First-principles data

When tetragonal K2NaGeOF5 (#107) (+2.25% biaxial strain in the (110) plane) is calculated with HSE06, the electron effective mass m* is 0.54 m0.
We ran BLYP+D3 on K2NaLaF6 (P4/mcc) and found that its electron effective mass m* is 0.57 m0.
When tetragonal PbBi2Ta2O9 is calculated with SCAN, the electron effective mass m* is 0.46 m0.
When rhombohedral calcium fluorosilicate (#148) is calculated with HSE06, the electron effective mass m* is 0.61 m0.
We ran AM05 on orthorhombic ordered In0.5Al0.5P0.5As0.5 (#25) (at 3 GPa) and found that its electron effective mass m* is 0.30 m0.
We ran GLLB-SC on tetragonal LiZnCdGaSe4 (#82) (+1.5% biaxial strain in the (110) plane) and found that its electron effective mass m* is 0.17 m0.
When trigonal SrZn7O8 (#156) is calculated with vdW-DF-cx, the electron effective mass m* is 0.18 m0.
We ran WC on Cs2MgSnSe4 (I-42m) and found that its electron effective mass m* is 0.29 m0.
When rhombohedral CsBiS2 (#160) (on the lattice of RbBiS2) is calculated with WC, the electron effective mass m* is 0.22 m0.
We ran r²SCAN on orthorhombic ordered Rb0.25K0.75I (#65) and found that its electron effective mass m* is 0.34 m0.
We ran r²SCAN on tetragonal Na2PbF2I4 (#139) and found that its electron effective mass m* is 0.29 m0.
When monoclinic ordered Mg2SI1.5Br0.5 (#8) is calculated with r2SCAN+D3(BJ)-ATM (remark: doubtful), the electron effective mass m* is 0.44 m0.
We ran LDA on orthorhombic dicalcium aluminate (#71) (on the lattice of Sr2Al2O5) and found that its electron effective mass m* is 0.49 m0.
We ran r²SCAN on rhombohedral In3GaAl3P7 (#160) (remark: doubtful) and found that its electron effective mass m* is 0.17 m0.
We ran r2SCAN+D3(BJ) on C3H6N8 (P-1) (at 1.5 GPa) (remark: doubtful) and found that its electron effective mass m* is 4.15 m0.
We ran mBEEF on tetragonal Sc4In3N7 (#139) (at 3 GPa) and found that its electron effective mass m* is 0.37 m0.
We ran HLE17 on monoclinic PS3F (#7) and found that its electron effective mass m* is 2.05 m0.
When triclinic C11H20N2Se3 (#1) is calculated with r2SCAN+D3(BJ) (remark: doubtful), the electron effective mass m* is 3.86 m0.
When C23H11F5Te2S2 (P-1) is calculated with LDA, the electron effective mass m* is 2.64 m0.
We ran r²SCAN on Ca2CN2H2 (P-3m1) and found that its electron effective mass m* is 0.87 m0.
When triclinic C7H9NO2S (#1) (+1.5% biaxial strain in the (100) plane) is calculated with rVV10 (remark: doubtful: the cell isn't fully relaxed), the electron effective mass m* is 2.41 m0.
We ran WC on monoclinic Pb2Hf2ZrO8 (#12) (remark: doubtful) and found that its electron effective mass m* is 1.04 m0.
When T1-phase sodium niobium oxide (#63) is calculated with PBEsol (remark: doubtful), the electron effective mass m* is 0.45 m0.
When orthorhombic Lu5N3O3 (#25) is calculated with r²SCAN, the electron effective mass m* is 0.42 m0.